DFT results

Crystal, Symmetry, Case, Functional, Remark, Result
ordered Sn0.5Ge0.5Te, -, "Sb dopant on a Te site (Sb_Te) (5-fold site) in a sheet, on 1 of 18 sublattice sites", HSE06, doubtful: it includes the strain energy of another functional's geometry, energy of substitution 1.1 eV
Ni4Co8PdPt3, No. 156, -, EAM (force field), -, c44 52.05 GPa; max. Γ phonon freq. (computed cell) 296.9 cm^-1; alloy formation enthalpy from the P3m1 parent compounds NiCo2Pd and NiCo2Pt 10.01 meV/atom; Voigt-Reuss-Hill Poisson ratio ν_VRH 0.358; polycrystalline longitudinal sound velocity 4.648 km/s; vt (polycrystal) 2.184 km/s
Zr4Ga2Se3S5, Cm, -, PBEsol, -, mean Se–neighbor distance (4 nearest neighbors) 2.749 Å; mean S–neighbor distance (4 nearest neighbors) 2.655 Å
GaAl3P3Sb, R3m, -, HSE06, -, calculated largest spacing between adjacent energy levels near the Fermi level 1.211 eV; calculated energy gap between occupied and unoccupied states 1.211 eV
Ru2Pt5AgAl7, Cm, "neutral Pt vacancy (site 5 of 5), 45-atom cell", HSE06, -, electronic density of states near the Fermi level (within about 0.4 eV) 0.353 states/eV per atom
ScHfTaO6, No. 102, -, MS0, -, CBM effective mass 1.57 mₑ
InNiO3, No. 62, "(001) slab, 5.1 Å thick", HSE06, doubtful: it includes the strain energy of another functional's geometry, surface energy per unit area 1.1 J/m2
ordered Al0.5Ga0.5SbO4, No. 8, -, LDA, doubtful: it includes the strain energy of another functional's geometry, alloy formation enthalpy from the C2/m parent compounds GaSbO4 and AlSbO4 3.462 meV/atom
YScIr, No. 62, "(001) slab, 12.8 Å thick", r²SCAN, -, mean NN distance 2.698 Å; distance between the top and bottom atomic planes of the slab 11.74 Å; shortest nearest-neighbor distance 2.610 Å
Au2ZnAl2, No. 59, "(100) slab, 10.7 Å thick", SOGGA, -, electronic density of states near the Fermi level (within about 0.2 eV) 0.305 states/eV per atom
Hf3TiBi2P2, P3m1, -, LDA, -, electronic density of states near the Fermi level (within about 0.2 eV) 0.305 states/eV per atom
VMoAs4, No. 8, "(010) slab, 9.8 Å thick", optB86b-vdW, -, electronic density of states near the Fermi level (within about 0.2 eV) 0.514 states/eV per atom